At the HSE06 hybrid DFT level, GaScIn2N4 in Cmmm shows a theoretical density of 7.247 g/cc, an average distance from each atom to its closest neighbor of 2.198 angstrom, a lattice constant a of 6.383 angstrom, a b lattice parameter of 8.937 angstrom, a unit-cell edge length c of 3.216 angstrom and a mean distance d_avg of the 6 nearest atoms from the Ga site of 2.220 angstrom.
At the rSCAN level, Mg3Y3AgSi2 in P-62m shows a density of states N(E) averaged over approximately EF ± 0.2 eV of 0.301 states/eV per atom.
At the GFN1-xTB (tight binding) level, SnSi3 in P3m1 (-3% uniaxial strain along [0001]) shows an energy relative to the unstrained structure of 9.082 meV/atom and a uniaxial stress (tension positive) of -4.054 GPa.
According to DFT (PBEsol), InGa2As2P in Cm has a volume of 23.6 Å³ per atom.
At the PET-OMat-S (machine-learned potential) level, MgRuIrGe in F-43m shows a GH of 83.48 GPa, a Hill-averaged Young's modulus of 218.0 GPa, an elastic constant C11 of 310.5 GPa, an elastic constant C12 of 125.6 GPa, an elastic constant C44 of 77.98 GPa and a VRH Poisson's ratio of 0.306.
At the rVV10 level, ordered AlOI0.75Br0.25 in Cm (lattice parameters set to Sc4O4I3Br values) (remark: without LO-TO splitting) shows a highest Γ-point phonon frequency of 693 cm⁻¹.
At the DFT (PBEsol) level, MgZrZn2 in Fm-3m shows an E_f of -0.21 eV/atom.
According to DSH, Na6OTe2 in P-3m1 has a computed direct gap Eg,dir of 3.225 eV.